Simulation summary

| compound | symmetry | case | method | remark | result | measured |
|---|---|---|---|---|---|---|
| monoclinic Nb₄AlN₅ | C2/m | -3% biaxial strain in the (100) plane | PBE | doubtful | energy relative to the unstrained cell 23.23 meV/atom | - |
| Si7Ge3Sn4 | R3m | - | PBE | doubtful | density of states within about 0.4 eV of the Fermi level 0.119 states/eV per atom | - |
| orthorhombic Cd₂ZnS₂Se | Imm2 | -3.6% uniaxial strain along [010] | PET-MAD-S 1.6+D3(BJ) (machine-learned potential) | - | energy relative to the unstrained cell 5.569 meV/atom; uniaxial stress, positive in tension -2.097 GPa | - |
| rhombohedral ordered KCl₀.₅Br₀.₅ | R3̄m | -3% biaxial strain in the (0001) plane | vdW-DF2 | - | calculated smallest direct gap 4.224 eV | - |
| monoclinic Cd₅HgTe₆ | C2/m | - | PBE | without LO-TO splitting | top optical phonon 171 cm-1 | - |
| tetragonal ZrO₂ | - | - | vdW-DF-cx | - | mean electron mass 0.76 m_e | - |
| monoclinic VTi₂ZrN₄ | P2/m | -1% biaxial strain in the (010) plane | PET-OMat-S (machine-learned potential) | - | energy relative to the unstrained cell 3.180 meV/atom; mean in-plane stress, positive in tension -5.068 GPa | - |
| Sn2Ge3SiN8 | Cm | +1% biaxial strain in the (001) plane | r2SCAN | - | volume 11 Å³/atom | - |
| tetragonal WCo₇ | P4/mmm | - | PBEsol | - | density 11.33 g/cm³; mean distance to the nearest neighbour 2.459 Å; lattice constant a 3.534 Å; lattice constant c 6.995 Å; mean distance from the W site to its 12 nearest neighbours 2.518 Å | - |
| orthorhombic InI | Cmcm | - | rev-vdW-DF2 | - | bulk modulus 16 GPa | - |
| orthorhombic K₃Ca₂SbO₆ | Fddd | - | PBEsol | - | longest distance from Ca to its first shell of neighbours 2.453 Å | - |
| hexagonal WAl₅ | P6₃22 | +1.6% uniaxial strain along [0001] | LDA | - | calculated band gap 0.0 eV | - |
| monoclinic HfZrNb₂O₈ | Pm | - | MACE-MPA-0 (machine-learned potential) | - | energy of formation -3.0 eV/atom | - |
| monoclinic La₂YAlO₆ | C2/m | on the lattice of La2ScAlO6 | mBJ | - | hole mass (harmonic mean over directions) 1.450 m_e | - |
| δ′-Ti2N | I41/amd | +1.5% biaxial strain in the (001) plane | PBE | - | density of states within about 0.2 eV of the Fermi level 0.484 states/eV per atom; energy relative to the unstrained cell 7.401 meV/atom; mean in-plane stress, positive in tension 6.048 GPa | - |
| orthorhombic Fe₃Co₆InAl₂ | Immm | -3.6% biaxial strain in the (001) plane, other dimensions held | PBEsol | - | mean distance to the nearest neighbour 2.366 Å; shortest distance from In to its first shell of neighbours 2.442 Å; longest distance from In to its first shell of neighbours 2.804 Å | - |
| rhombohedral SrAl₂B₂O₇ | R32 | - | PBE+D3(BJ) | - | mean electron mass 0.53 m_e | - |
| 2H-Si₀.₅Ge₀.₅ | - | - | r2SCAN | - | energy of formation 0.0 eV/atom | - |
| tetragonal RuNi | P4/mmm | +1.5% uniaxial strain along [100] | PET-OMat-S (machine-learned potential) | without LO-TO splitting | top optical phonon 229 cm-1 | - |
| chalcopyrite MgSiN₂ | - | +1.6% uniaxial strain along [001] | vdW-DF-cx | doubtful: it includes the strain energy of another functional's geometry | energy relative to the unstrained cell 1.615 meV/atom | - |
| InSe | - | isolated sheet, +3% biaxial strain in its plane | PBEsol | - | electron affinity 3.8 eV | - |
| orthorhombic NbMo | Cmmm | - | PBEsol | - | bulk modulus 232 GPa | - |
| orthorhombic TiSiO₄ | Cmmm | - | SevenNet-l3i5+D3(BJ) (machine-learned potential) | - | lowest optical phonon at the zone centre (negative if imaginary) 169.8 cm⁻¹ | - |
| tetragonal In₂GaAlAs₄ | P4̄m2 | - | r2SCAN | - | elastic constant C33 100.2 GPa; elastic constant C44 46.96 GPa; Poisson's ratio (Hill average) 0.267; Vickers hardness (empirical estimate) 5.518 GPa; longitudinal speed of sound in a polycrystal 4.750 km/s; transverse speed of sound in a polycrystal 2.678 km/s | - |
| orthorhombic SnGeS₃Se | Ima2 | +3% biaxial strain in the (001) plane, other dimensions held | PW91 | doubtful: the gap is so narrow that the bands may be crossed or inverted | calculated band gap 0.1 eV | - |
| tetragonal AlVO₄ | I4₁/a | - | PBEsol | - | volume 10 Å³/atom | - |
| orthorhombic Ru₃CN₂ | Amm2 | - | r2SCAN | - | energy of formation 0.6 eV/atom | - |
| monoclinic In₂ScAlO₆ | Cm | -1% uniaxial strain along [100] | PBE | - | mean electron mass 0.30 m_e | - |
| hexagonal Li₃Cl₂Br | P6̄m2 | - | PBE | - | energy of formation -1.7 eV/atom | - |
| tetragonal Cd₃SeTe₂ | I4̄m2 | - | PBE | - | energy of formation -0.5 eV/atom | - |
| monoclinic SnGeSiO₆ | P2 | - | PBEsol | - | volume 17 Å³/atom | - |
| rock salt NbC | - | on the lattice of NbN | PBEsol | - | density of states within about 0.2 eV of the Fermi level 0.341 states/eV per atom; mean Fermi velocity 8.525 10⁵ m/s; shear modulus (Hill average) 251.1 GPa; Young's modulus (Hill average) 620.5 GPa; elastic constant C11 880.5 GPa; elastic constant C12 146.6 GPa | unstrained NbC (Fm-3m): Young's modulus = 580 GPa; unstrained NbC (cubic, Fm-3m): shear modulus = 200 GPa (293 K); unstrained NbC (rock salt, Fm-3m): C11 = 620 GPa (single crystal), C12 = 200 GPa (single crystal) |